Calculated properties

InGaZnO4 (amorphous, quench rate = 270 K/ps), O atom (bonded to 3 In and 1 Zn; 3.78 Å from the defect) at interstitial H (charge +1; as a hydroxyl; nearest metals Zn at 2.6 Å, Zn at 2.6 Å, Zn at 2.7 Å, In at 2.9 Å and Ga at 3.1 Å) / DFT-r2SCAN (remark: not checked against measurements; a learned potential made the glass; without the cell's charged background, about 0.2 eV higher per unit of positive charge; with the core hole its sign may differ) / O 1s XPS binding energy shift (initial-state approximation) referenced to the mean of all O sites in the defect-free film: -0.10 eV / initial-state contribution to the O 1s binding energy shift, referenced to the same atom with no defect present: 0.08 eV